DFT results

tetragonal intermetallic Sc₂RhAg (P4/mmm, no. 123)
functional: r2SCAN meta-GGA
absorption of a small sphere in water (400 to 700 nm): 24 μm²/μm³
absorption of a small sphere in water (700 to 1350 nm): 8.5 μm²/μm³